Ba2SrCaO4 (P2/m) was studied in r2SCAN+D3(BJ) (remark: without LO-TO splitting), where its ω_max(Γ) equals 444 cm^-1. ZrTe (P4/nmm) (-1.2% biaxial strain in the (001) plane) was studied in r2SCAN+D3(BJ) (remark: without LO-TO splitting), where its ω_max(Γ) equals 207 cm^-1. NaIF (I4/mmm) was studied in DFT-PBEsol (remark: without LO-TO splitting), where its ω_max(Γ) equals 338 cm^-1. Within DFT-PBEsol, delta-TiN ((111) in-plane biaxial strain of +1%) (remark: without LO-TO splitting) is found to have an ω_max(Γ) of 524 cm^-1. Ag5 Sr1 (F-43m, no. 216) (under 0.5 GPa) was studied in PET-OMat-S (machine-learned potential) (remark: without LO-TO splitting), where its ω_max(Γ) equals 206 cm^-1. Ca1 O6 Ta2 (P-31m, no. 162) was studied in PET-OMAD-S (machine-learned potential) (remark: without LO-TO splitting), where its ω_max(Γ) equals 731 cm^-1. Cs1 H1 Sn1 (Ama2, no. 40) (+0.75% [010]/[100] shear strain) was studied in DFT (r2SCAN) (remark: without LO-TO splitting), where its ω_max(Γ) equals 1568 cm^-1. Within BEEF-vdW, Al3 As2 Cu1 Te2 (P-4m2, no. 115) (at the lattice parameters of CuGa₃As₂Te₂) (remark: without LO-TO splitting) is found to have an ω_max(Γ) of 356 cm^-1. Within DFT (LDA), As1 K1 Sr1 (F-43m, no. 216) (remark: without LO-TO splitting) is found to have an ω_max(Γ) of 152 cm^-1. Within DFT (r2SCAN), Nb2 V1 W3 (P4/mmm, no. 123) (remark: without LO-TO splitting) is found to have an ω_max(Γ) of 306 cm^-1. Within hybrid DFT (HSE06), Al1 B1 Ga2 N3 P1 (Pm, no. 6) (remark: without LO-TO splitting) is found to have an ω_max(Γ) of 872 cm^-1. Within optB88-vdW, Cu2 S4 V1 (P-42m, no. 111) (remark: without LO-TO splitting) is found to have an ω_max(Γ) of 457 cm^-1. Ni2Al (Fd-3m) was studied in DFT (r2SCAN) (remark: without LO-TO splitting), where its ω_max(Γ) equals 436 cm^-1. Pt1 Ta5 (C2/m, no. 12) ((100)-plane biaxial strain: +1.5%, cell clamped out of plane) was studied in DFT (r2SCAN) (remark: without LO-TO splitting), where its ω_max(Γ) equals 179 cm^-1. Within DFT (r2SCAN), As1 Ca1 Mg2 Sb1 (P3m1, no. 156) (remark: without LO-TO splitting) is found to have an ω_max(Γ) of 270 cm^-1. Within hybrid DFT (HSE06), Te2 Ti1 (Fd-3m, no. 227) (remark: without LO-TO splitting) is found to have an ω_max(Γ) of 266 cm^-1. V5Pt (Cmmm) was studied in HSE12s (remark: without LO-TO splitting), where its ω_max(Γ) equals 323 cm^-1. Within DFT (r2SCAN), As2 Au6 O6 S1 Se1 (R3, no. 146) (at the lattice parameters of Ag₆As₂O₆SeS) (remark: without LO-TO splitting) is found to have an ω_max(Γ) of 1077 cm^-1. Within DFT (r2SCAN), Ga3 Zn1 (P-6m2, no. 187) (at the lattice parameters of ZnAl₃) (remark: without LO-TO splitting) is found to have an ω_max(Γ) of 195 cm^-1. Within EAM (force field), Pt3Ni2Au (P4/mmm) (remark: without LO-TO splitting) is found to have an ω_max(Γ) of 236 cm^-1. Pd2 Ta3 (I4/mmm, no. 139) ((001) in-plane biaxial strain of -2%) was studied in EAM (force field) (remark: without LO-TO splitting), where its ω_max(Γ) equals 168 cm^-1. Ta2PdSi2 (Immm) was studied in DFT (r2SCAN) (remark: without LO-TO splitting), where its ω_max(Γ) equals 502 cm^-1. Al1 Ir1 Li1 Ta1 (F-43m, no. 216) (under 8 GPa) was studied in DFT-PBEsol (remark: without LO-TO splitting), where its ω_max(Γ) equals 479 cm^-1. AlB2N3 (I-4m2) was studied in DFT-PBEsol (remark: without LO-TO splitting), where its ω_max(Γ) equals 1105 cm^-1.